Relaxed structures from a DFT study of Al at the coincidence interface of Ir(111) with two sheets of graphene

They can include metastable forms and reference structures, such as a clean host or a free molecule. Learned potentials proposed many of the starting structures, and made any amorphous part.

A slab (AlC64Ir77), relaxed in r2SCAN+rVV10 with the first 45 atoms held:
142
Lattice="9.4881 2.3477 0 -6.7772 7.0431 0 0 0 30.78" pbc="T T F"
C 3.389 1.554 9.831
C 5.76 2.142 9.831
C 3.05 2.923 9.815
C 1.695 3.314 9.831
C 5.421 3.511 9.815
C 4.066 3.901 9.806
C 6.437 4.489 9.831
C 1.356 4.683 9.834
C 3.727 5.27 9.815
C 2.372 5.661 9.831
C 6.098 5.858 9.834
C 4.743 6.248 9.831
C -2.033 8.207 9.834
C 1.017 0.967 9.86
C 0.678 2.336 9.852
C -0.678 2.728 9.856
C 8.132 2.728 9.86
C -1.017 4.097 9.853
C 7.792 4.097 9.852
C -2.373 4.488 9.854
C 0 5.075 9.854
C -2.712 5.858 9.853
C -4.067 6.249 9.856
C -0.339 6.445 9.853
C -1.695 6.837 9.854
C 2.033 7.031 9.852
C 0.677 7.423 9.856
C -4.405 7.619 9.852
C 4.404 7.618 9.852
C 3.049 8.009 9.86
C 0.338 8.793 9.852
C 2.71 9.379 9.871
Ir -1.356 2.334 13.305
Ir 1.353 2.339 13.306
Ir 4.063 2.337 13.309
Ir 6.775 2.333 13.306
Ir -2.71 4.682 13.305
Ir 0 4.686 13.305
Ir 2.712 4.686 13.309
Ir 5.422 4.681 13.309
Ir -4.069 7.033 13.305
Ir -1.358 7.031 13.305
Ir 1.357 7.033 13.305
Ir 4.069 7.032 13.306
Ir 2.71 9.379 13.304
C -0.32 1.349 6.484
C 2.052 1.936 6.48
C 0.696 2.327 6.482
C 4.424 2.523 6.476
C 3.068 2.914 6.477
C -2.015 3.11 6.482
C 6.796 3.11 6.48
C 5.44 3.501 6.477
C 0.357 3.697 6.482
C -0.998 4.088 6.483
C 7.812 4.088 6.482
C 2.729 4.284 6.476
C 1.374 4.675 6.48
C -3.709 4.871 6.482
C 5.101 4.871 6.476
C 3.746 5.262 6.477
C -1.337 5.458 6.483
C -2.692 5.849 6.483
C 6.118 5.849 6.48
C 1.035 6.045 6.482
C -0.32 6.436 6.483
C -5.403 6.631 6.484
C 3.407 6.631 6.48
C 2.052 7.023 6.482
C -3.031 7.218 6.481
C -4.387 7.609 6.482
C 4.424 7.609 6.482
C -0.659 7.805 6.482
C -2.015 8.196 6.48
C 1.713 8.392 6.484
C 0.357 8.783 6.482
C 2.729 9.37 6.485
Ir 0.001 1.555 15.472
Ir 2.71 1.556 15.476
Ir 5.421 1.554 15.476
Ir -1.355 3.902 15.479
Ir 1.354 3.901 15.473
Ir 4.067 3.901 15.477
Ir 6.778 3.903 15.474
Ir -5.418 6.249 15.482
Ir -2.709 6.249 15.472
Ir 2.709 6.249 15.482
Ir 5.424 6.249 15.473
Ir -0.001 6.25 15.471
Ir 1.356 8.601 15.482
Ir 1.354 0.777 17.677
Ir -2.708 3.123 17.678
Ir -0.003 3.122 17.679
Ir 2.709 3.121 17.677
Ir 5.423 3.122 17.677
Ir 8.133 3.116 17.672
Ir -4.07 5.471 17.672
Ir -1.355 5.464 17.678
Ir 1.36 5.471 17.671
Ir 4.071 5.468 17.676
Ir -2.71 7.814 17.677
Ir -0.002 7.813 17.676
Ir 2.711 7.816 17.676
Ir -1.355 2.34 19.906
Ir 1.347 2.342 19.907
Ir 4.068 2.337 19.905
Ir 6.779 2.335 19.905
Ir -2.706 4.684 19.906
Ir -0.001 4.682 19.906
Ir 2.713 4.685 19.904
Ir 5.433 4.691 19.906
Ir -4.066 7.033 19.904
Ir -1.353 7.021 19.906
Ir 1.357 7.034 19.902
Ir 4.066 7.031 19.902
Ir 2.714 9.379 19.903
Ir 5.418 1.538 22.104
Ir -0.016 1.558 22.106
Ir 2.702 1.567 22.105
Al -1.354 3.902 22.127
Ir 1.344 3.892 22.108
Ir 4.085 3.906 22.105
Ir 6.776 3.92 22.108
Ir -5.412 6.241 22.097
Ir -2.695 6.245 22.108
Ir 0.008 6.233 22.106
Ir 2.699 6.249 22.097
Ir 5.435 6.266 22.105
Ir 1.361 8.612 22.098
Ir 1.358 0.767 24.259
Ir -2.689 3.141 24.256
Ir -0.024 3.129 24.256
Ir 2.726 3.128 24.266
Ir 5.424 3.107 24.265
Ir 8.131 3.136 24.268
Ir -1.348 5.443 24.256
Ir -4.049 5.466 24.268
Ir 1.347 5.458 24.268
Ir 4.062 5.472 24.259
Ir -2.72 7.825 24.265
Ir 0.009 7.82 24.259
Ir 2.713 7.817 24.257

A slab (AlC64Ir78), relaxed in r2SCAN+rVV10 with the first 45 atoms held:
143
Lattice="9.4881 2.3477 0 -6.7772 7.0431 0 0 0 30.78" pbc="T T F"
C 3.389 1.554 9.831
C 5.76 2.142 9.831
C 3.05 2.923 9.815
C 1.695 3.314 9.831
C 5.421 3.511 9.815
C 4.066 3.901 9.806
C 6.437 4.489 9.831
C 1.356 4.683 9.834
C 3.727 5.27 9.815
C 2.372 5.661 9.831
C 6.098 5.858 9.834
C 4.743 6.248 9.831
C -2.033 8.207 9.834
C 1.017 0.967 9.86
C 0.678 2.336 9.852
C -0.678 2.728 9.856
C 8.132 2.728 9.86
C -1.017 4.097 9.853
C 7.792 4.097 9.852
C -2.373 4.488 9.854
C 0 5.075 9.854
C -2.712 5.858 9.853
C -4.067 6.249 9.856
C -0.339 6.445 9.853
C -1.695 6.837 9.854
C 2.033 7.031 9.852
C 0.677 7.423 9.856
C -4.405 7.619 9.852
C 4.404 7.618 9.852
C 3.049 8.009 9.86
C 0.338 8.793 9.852
C 2.71 9.379 9.871
Ir -1.356 2.334 13.305
Ir 1.353 2.339 13.306
Ir 4.063 2.337 13.309
Ir 6.775 2.333 13.306
Ir -2.71 4.682 13.305
Ir 0 4.686 13.305
Ir 2.712 4.686 13.309
Ir 5.422 4.681 13.309
Ir -4.069 7.033 13.305
Ir -1.358 7.031 13.305
Ir 1.357 7.033 13.305
Ir 4.069 7.032 13.306
Ir 2.71 9.379 13.304
Al -4.014 6.302 4.439
C 0.044 0.039 6.507
C 2.423 0.632 6.526
C 4.804 1.217 6.502
C -0.287 1.407 6.501
C -1.642 1.796 6.495
C 7.169 1.798 6.495
C 2.084 2.001 6.504
C 0.73 2.386 6.501
C 4.46 2.581 6.493
C 3.104 2.973 6.495
C -1.978 3.164 6.498
C 6.831 3.166 6.491
C -3.333 3.548 6.502
C 5.476 3.558 6.489
C 0.393 3.754 6.496
C -0.962 4.143 6.502
C 2.764 4.34 6.491
C 1.409 4.732 6.494
C -3.672 4.918 6.522
C 5.136 4.925 6.493
C -5.036 5.312 6.525
C 3.78 5.316 6.495
C -1.293 5.511 6.507
C -2.649 5.903 6.527
C 1.07 6.1 6.496
C -0.283 6.493 6.501
C -5.377 6.69 6.525
C 3.436 6.681 6.504
C 2.084 7.079 6.501
C -2.99 7.281 6.522
C -0.622 7.862 6.498
C 1.745 8.448 6.501
Ir 0 1.554 15.477
Ir 2.71 1.554 15.477
Ir 5.422 1.554 15.477
Ir -1.355 3.902 15.476
Ir 1.355 3.902 15.477
Ir 4.066 3.902 15.478
Ir 6.778 3.902 15.477
Ir -2.711 6.25 15.476
Ir -5.422 6.25 15.477
Ir 0 6.251 15.476
Ir 2.711 6.251 15.477
Ir 5.422 6.25 15.477
Ir 1.356 8.598 15.477
Ir 1.355 0.773 17.679
Ir -2.711 3.121 17.678
Ir -0.001 3.121 17.679
Ir 2.71 3.121 17.679
Ir 5.421 3.121 17.679
Ir 8.132 3.121 17.679
Ir -4.067 5.469 17.679
Ir -1.356 5.469 17.678
Ir 1.355 5.469 17.678
Ir 4.066 5.469 17.679
Ir -2.711 7.816 17.678
Ir 0 7.816 17.679
Ir 2.711 7.816 17.68
Ir -1.354 2.336 19.905
Ir 1.356 2.337 19.905
Ir 4.067 2.336 19.904
Ir 6.778 2.336 19.905
Ir -2.71 4.684 19.904
Ir 0.001 4.684 19.904
Ir 2.712 4.684 19.904
Ir 5.423 4.684 19.904
Ir -4.065 7.032 19.905
Ir -1.355 7.032 19.904
Ir 1.356 7.032 19.905
Ir 4.067 7.032 19.905
Ir 2.712 9.38 19.905
Ir 0 1.555 22.108
Ir 2.711 1.555 22.108
Ir 5.422 1.555 22.108
Ir -1.355 3.903 22.108
Ir 1.356 3.903 22.108
Ir 4.067 3.903 22.108
Ir 6.778 3.903 22.108
Ir -5.421 6.25 22.108
Ir -2.71 6.25 22.108
Ir 0 6.25 22.108
Ir 2.711 6.25 22.108
Ir 5.422 6.25 22.108
Ir 1.356 8.598 22.108
Ir 1.357 0.774 24.276
Ir -2.71 3.121 24.276
Ir 0.001 3.122 24.276
Ir 2.712 3.122 24.276
Ir 5.423 3.121 24.276
Ir 8.134 3.121 24.276
Ir -4.065 5.469 24.276
Ir -1.354 5.469 24.276
Ir 1.357 5.469 24.276
Ir 4.068 5.469 24.276
Ir -2.71 7.817 24.276
Ir 0.001 7.817 24.276
Ir 2.712 7.817 24.276

A slab (C64Ir78), relaxed in r2SCAN+rVV10 with the first 45 atoms held:
142
Lattice="9.4881 2.3477 0 -6.7772 7.0431 0 0 0 30.78" pbc="T T F"
C 3.389 1.554 9.831
C 5.76 2.142 9.831
C 3.05 2.923 9.815
C 1.695 3.314 9.831
C 5.421 3.511 9.815
C 4.066 3.901 9.806
C 6.437 4.489 9.831
C 1.356 4.683 9.834
C 3.727 5.27 9.815
C 2.372 5.661 9.831
C 6.098 5.858 9.834
C 4.743 6.248 9.831
C -2.033 8.207 9.834
C 1.017 0.967 9.86
C 0.678 2.336 9.852
C -0.678 2.728 9.856
C 8.132 2.728 9.86
C -1.017 4.097 9.853
C 7.792 4.097 9.852
C -2.373 4.488 9.854
C 0 5.075 9.854
C -2.712 5.858 9.853
C -4.067 6.249 9.856
C -0.339 6.445 9.853
C -1.695 6.837 9.854
C 2.033 7.031 9.852
C 0.677 7.423 9.856
C -4.405 7.619 9.852
C 4.404 7.618 9.852
C 3.049 8.009 9.86
C 0.338 8.793 9.852
C 2.71 9.379 9.871
Ir -1.356 2.334 13.305
Ir 1.353 2.339 13.306
Ir 4.063 2.337 13.309
Ir 6.775 2.333 13.306
Ir -2.71 4.682 13.305
Ir 0 4.686 13.305
Ir 2.712 4.686 13.309
Ir 5.422 4.681 13.309
Ir -4.069 7.033 13.305
Ir -1.358 7.031 13.305
Ir 1.357 7.033 13.305
Ir 4.069 7.032 13.306
Ir 2.71 9.379 13.304
C -0.397 1.282 6.485
C 1.975 1.869 6.481
C 0.62 2.26 6.484
C 4.347 2.456 6.477
C 2.992 2.847 6.477
C -2.091 3.043 6.483
C 6.719 3.043 6.481
C 5.364 3.434 6.478
C 0.281 3.63 6.483
C -1.075 4.021 6.485
C 7.736 4.021 6.484
C 2.653 4.217 6.477
C 1.297 4.608 6.481
C -3.786 4.804 6.482
C 5.025 4.804 6.477
C 3.669 5.195 6.477
C -1.414 5.391 6.484
C -2.769 5.782 6.484
C 6.042 5.782 6.481
C 0.959 5.978 6.483
C -0.397 6.369 6.484
C -5.48 6.564 6.484
C 3.331 6.564 6.48
C 1.975 6.956 6.483
C -3.108 7.152 6.482
C -4.463 7.542 6.483
C 4.347 7.543 6.482
C -0.736 7.738 6.483
C -2.091 8.13 6.481
C 1.636 8.325 6.485
C 0.281 8.716 6.484
C 2.653 9.303 6.485
Ir 0 1.554 15.476
Ir 2.71 1.555 15.477
Ir 5.422 1.555 15.476
Ir -1.355 3.902 15.475
Ir 1.355 3.903 15.476
Ir 4.067 3.903 15.478
Ir 6.778 3.902 15.477
Ir -5.422 6.251 15.476
Ir -2.711 6.25 15.475
Ir 0.001 6.251 15.475
Ir 2.712 6.252 15.476
Ir 5.422 6.251 15.476
Ir 1.356 8.598 15.476
Ir 1.356 0.774 17.678
Ir -2.711 3.122 17.677
Ir 0 3.121 17.677
Ir 2.711 3.122 17.678
Ir 5.422 3.121 17.678
Ir 8.133 3.122 17.678
Ir -4.066 5.469 17.677
Ir -1.355 5.469 17.677
Ir 1.355 5.469 17.677
Ir 4.067 5.469 17.678
Ir -2.711 7.817 17.677
Ir 0 7.817 17.677
Ir 2.711 7.817 17.678
Ir -1.354 2.337 19.904
Ir 1.357 2.337 19.904
Ir 4.068 2.337 19.904
Ir 6.779 2.337 19.904
Ir -2.709 4.685 19.903
Ir 0.002 4.685 19.903
Ir 2.713 4.685 19.903
Ir 5.424 4.685 19.904
Ir -4.065 7.033 19.903
Ir -1.354 7.033 19.903
Ir 1.357 7.033 19.903
Ir 4.068 7.033 19.903
Ir 2.713 9.38 19.904
Ir 0.001 1.556 22.107
Ir 2.712 1.556 22.107
Ir 5.423 1.556 22.107
Ir -1.354 3.904 22.106
Ir 1.357 3.904 22.107
Ir 4.068 3.904 22.106
Ir 6.779 3.904 22.107
Ir -5.42 6.251 22.107
Ir -2.709 6.251 22.107
Ir 0.001 6.251 22.107
Ir 2.712 6.251 22.107
Ir 5.423 6.251 22.107
Ir 1.357 8.599 22.107
Ir 1.358 0.775 24.274
Ir -2.708 3.123 24.274
Ir 0.002 3.122 24.274
Ir 2.714 3.123 24.275
Ir 5.424 3.122 24.275
Ir 8.135 3.122 24.274
Ir -4.064 5.47 24.274
Ir -1.353 5.47 24.274
Ir 1.358 5.47 24.274
Ir 4.069 5.47 24.274
Ir -2.709 7.818 24.275
Ir 0.002 7.818 24.275
Ir 2.713 7.818 24.275
